* InGaZnO4 in a low-density amorphous state at 5.53 g/cm³, O atom (neighbours Ga at 1.94 Å (which has 4 O), Ga at 1.98 Å (4 O), Zn at 2.03 Å (4 O), In at 2.32 Å (4 O); 3.52 Å from the defect) at an O vacancy holding one H (charge 0; as H on metal; the missing O was bonded to 1 In and 2 Ga; nearest metals Ga at 1.7 Å, In at 2.3 Å, Ga at 2.5 Å, Ga at 3.5 Å and Zn at 3.6 Å): DFT-r2SCAN (remark: a learned potential made the glass; it may ionize in a larger cell; this form is never the stable one in HSE06) s-orbital spin population in the atom's PAW sphere 0.011 electrons, spin-up minus spin-down p occupancy of the atom's PAW sphere 0.059 electrons
* periclase (MgO), complex of a F atom occupying an O lattice site and a F atom occupying an O lattice site (FO–FO), in its lowest form at each charge: DD-r2SCAN (remark: the pair may not be bound; not checked against measurements) (2+/0) transition level above the valence band 7.45 eV, ∂(ε(+2/0) − E_VBM)/∂P 32 meV/GPa, pressure coefficient of the energy separation from the (+2/0) level up to the CBM 33 meV/GPa
* amorphous 5:1:6 indium-gallium-zinc oxide, O atom (neighbours Ga at 1.84 Å (which has 4 O), Zn at 1.93 Å (4 O), In at 2.10 Å (3 O); 3.16 Å from the defect) at an O vacancy holding two H (charge +1; as one H on metal and a hydroxyl; the missing O was bonded to 2 In and 1 Ga; nearest metals Ga at 1.9 Å, In at 2.4 Å, In at 2.5 Å, Zn at 3.2 Å and Zn at 3.7 Å): LAK on r2SCAN geometries (remark: a learned potential made the glass; this form is never the stable one in HSE06) s-orbital spin population in the atom's PAW sphere 0.008 electrons, spin-up minus spin-down p occupancy of the atom's PAW sphere 0.051 electrons
* B4 OZn, complex of an Al atom occupying a Zn lattice site and a Sn atom occupying a Zn lattice site (AlZn–SnZn), charge +1, atom: O with 1 Al at 1.76 Å, 2 Zn at 2.00 Å and 1 Sn at 2.39 Å, 1.8 Å from the defect: PBEsol ΔSCF on r2SCAN geometries (remark: such values missed their lab check) O 1s BE shift vs. pristine crystal 0.19 eV